Calculated properties

r²SCAN gives the Mn-Au compound MnAu<sub>5</sub> [Cmmm, no. 65] a lattice constant a of 4.093 Å, a lattice constant b of 12.41 Å, a lattice constant c of 4.065 Å, a density of 16.72 g/cm³ and a mean distance to the nearest neighbour of 2.865 Å.
r²SCAN gives MgLa<sub>3</sub>N (magnesium lanthanum nitride) [Pmmm, no. 47] a lattice constant a of 3.705 Å, a lattice constant b of 5.171 Å, a lattice constant c of 7.348 Å, a density of 5.366 g/cm³, a mean distance to the nearest neighbour of 2.788 Å and a shortest distance from N to its first shell of neighbours of 2.559 Å.